DFT results

1. Pt2Ca5 [P-1], Sc_Ca (10-fold site), site fraction 1/20: vdW-DF3-opt2 (remark: doubtful: it includes the strain energy of another functional's geometry) substitutional energy 0.30 eV
2. AgPd5P [P4/mmm], Hg_Ag, site fraction 1/4: BEEF-vdW (remark: doubtful: it includes the strain energy of another functional's geometry) substitutional energy -0.20 eV
3. antifluorite Mg2Ge [Fm-3m], Re substituting for Mg, 1 in 16: GAM substitutional energy 2.40 eV
4. GaIn5As5Sb [Cm], S_As (site 1 of 5), site fraction 1/15: rev-vdW-DF2 (remark: doubtful: it includes the strain energy of another functional's geometry) substitutional energy -0.56 eV
5. trirutile magnesium ditantalate, Cd_Ta, site fraction 1/8: SCAN+rVV10 (remark: doubtful: it includes the strain energy of another functional's geometry) substitutional energy 12.37 eV
6. AlCoMn2 [F-43m], Zn_Mn (next to 4 Co and 4 Mn), site fraction 1/16: DFT (r2SCAN) substitutional energy 0.08 eV
7. UB2C [R-3m], S_C, site fraction 1/6: BEEF-vdW (remark: doubtful: it includes the strain energy of another functional's geometry) substitutional energy 1.55 eV
8. Ag5Pt3 [R-3m], Cd_Ag (site 1 of 3), site fraction 1/20: hybrid DFT (HSE06) substitutional energy -0.65 eV
9. BiTl2YS4 [P2/m], Zr_Bi, site fraction 1/4: DFT (r2SCAN) substitutional energy -3.03 eV
10. Pt7Mg [Fm-3m], Pd_Pt (next to 12 Pt), site fraction 1/28: DFT (r2SCAN) substitutional energy 0.04 eV
11. SrHOBr [C2/m], F substituting for O, 1 in 8: SevenNet-0 (machine-learned potential) substitutional energy 0.62 eV
12. tetragonal spinel V2MnO4 [I41/amd], Ti_V, site fraction 1/8: DFT (r2SCAN) (remark: not the ground state; doubtful: the reference from which the result counts may be unsound) substitutional energy -1.98 eV
13. In7P2As4Sb [Cm], Pb substituting for In (site 7 of 7), 1 in 21: DFT (LDA) (remark: doubtful: it includes the strain energy of another functional's geometry) substitutional energy 1.05 eV
14. CaBaGe [Pnma], Bi_Ca, site fraction 1/8: MACE-MPA-0 (machine-learned potential) substitutional energy 0.42 eV
15. AuAgCs2Cl2Br4 [I4/mmm], Se_Cl, site fraction 1/8: DFT (r2SCAN) (remark: doubtful) substitutional energy 2.54 eV
16. KHO [P21/c], Cs_K, site fraction 1/24: SCAN+rVV10 (remark: doubtful: it includes the strain energy of another functional's geometry) substitutional energy 0.33 eV
17. Pb2As3O6Br [P21/m], Sn_As (site 1 of 3), site fraction 1/12: PET-OMat-S (machine-learned potential) substitutional energy 0.46 eV
18. Hf3Te2 [I4/mmm], Mg substituting for Hf (13-fold site), 1 in 15: DFT (LDA) (remark: doubtful: it includes the strain energy of another functional's geometry) substitutional energy 0.80 eV
19. B2 PdAl [Pm-3m], Pt substituting for Al, 1 in 16: optB88-vdW (remark: doubtful: it includes the strain energy of another functional's geometry) substitutional energy 0.38 eV
20. Fr2RbScF6 [Fm-3m], Zr substituting for Sc, 1 in 4: hybrid DFT (HSE06) (remark: doubtful: it includes the strain energy of another functional's geometry) substitutional energy 2.92 eV
21. In5AgTe8 [P-42m], I_Te (next to 1 Ag and 2 In), site fraction 1/16: PET-MAD-S 1.6+D3(BJ) (machine-learned potential) substitutional energy -0.30 eV
22. Sr2CuO3 [Immm], H substituting for O (next to 1 Cu), 1 in 15: N12 substitutional energy 3.33 eV
23. HfCoNi4 [F-43m], Au substituting for Ni, 1 in 16: DFT (LDA) (remark: doubtful: it includes the strain energy of another functional's geometry) substitutional energy 0.80 eV
24. A15 IrCr3, W_Ir, site fraction 1/8: DFT (r2SCAN) substitutional energy 0.84 eV
25. vanadyl molybdate (VMoO5) [P4/n], W_Mo, site fraction 1/4: DFT-PBEsol (remark: doubtful) substitutional energy -0.51 eV
26. Sn5Ge2Si5 [P3m1], P_Si (site 5 of 5), site fraction 1/15: DFT-PBEsol substitutional energy 0.34 eV
27. ordered TlOCl0.5Br0.5 [Pmm2], Te_Br, site fraction 1/4: rVV10 substitutional energy 1.78 eV
28. CoTaSi [F-43m], Nb_Ta, site fraction 1/8: hybrid DFT (HSE06) (remark: doubtful: it includes the strain energy of another functional's geometry) substitutional energy -0.02 eV
29. A15 wolfram, Si_W (12-fold site), site fraction 1/32: vdW-DF3-opt2 (remark: doubtful: it includes the strain energy of another functional's geometry) substitutional energy 0.23 eV
30. Au6CaSi2 [P4/mmm], Cu_Au (14-fold site), site fraction 1/24: r²SCAN+SOC (remark: doubtful: it includes the strain energy of another functional's geometry) substitutional energy 0.15 eV
31. monoclinic arsenic(III) telluride, S_As (3-fold site), site fraction 1/12: LAK (remark: doubtful: it includes the strain energy of another functional's geometry) substitutional energy 0.79 eV
32. fluorite calcium difluoride, Bi_Ca, site fraction 1/8: r²SCAN+rVV10 substitutional energy 8.67 eV